Simulation summary

When 1L-SnS contacted by Ti3C2Cl2 is calculated with r2SCAN+rVV10, the unrelaxed work of separation is 0.257 J/m², the spacing is 3.375 Å, the work function of the contact is 4.535 eV and the change of vacuum level on adding the sheet is 0.035 eV.
We ran r2SCAN with hybrid band edges on a Ti0.8Hf0.2O1.22N0.52 gate dielectric on GaN (remark: a learned potential made the glass; this method failed a lab check: barrier for electrons) and found that its electron barrier is 0.192 eV.
When VPt2 on ZnSe(110) is calculated with r2SCAN with HSE06 band edges (remark: this method failed its lab check), the electron barrier is 0.90 eV and the hole barrier is 1.40 eV.
We ran r2SCAN meta-GGA on VGe2 on AlN(0001) and found that its interface energy is 2.26 J/m².
When monolayer MoS2 on TiN(110) is calculated with r2SCAN+rVV10, the unrelaxed work of separation is 1.328 J/m², the spacing is 2.496 Å, the work function of the contact is 3.068 eV and the change of vacuum level on adding the sheet is 1.478 eV.
When a film of Os on CdSe(000-1) is calculated with r2SCAN meta-GGA, the interface energy is 1.75 J/m².
When MgZr on amorphous ZrO2 is calculated with r2SCAN with HSE06 band edges (remark: a learned potential made the glass; doubtful), the hole barrier is 4.286 eV.
When trigonal Si3N4(10-10)/orthorhombic Pb2OClF(010) is calculated with r2SCAN+rVV10, the work of separation is 1.06 J/m², the shortest distance across is 2.17 Å and the interface dipole is 1.60 eV.
When the chalcopyrite CaGeN2(100)/monoclinic Nb2O5(100) heterojunction is calculated with r2SCAN+rVV10 with HSE06 band edges, the valence offset (film less substrate) is 1.40 eV and the conduction offset (film less substrate) is 1.30 eV.
We ran r2SCAN with HSE06 band edges on a film of CaAu5 on BeTe(001) (remark: this method failed its lab check) and found that its electron barrier is 1.66 eV and its hole barrier is 0.75 eV.
We ran r2SCAN meta-GGA on crystalline Mo3TaC4 in contact with HfO2, with 2 interfacial O atoms per nm² (remark: a learned potential made the glass; this method failed its lab check) and found that its effective work function is 4.136 eV.
We ran r2SCAN with HSE06 band edges on crystalline Ta3Hf in contact with ZrO2, with 7 interfacial O atoms per nm² (remark: a learned potential made the glass; doubtful) and found that its hole barrier is 4.244 eV.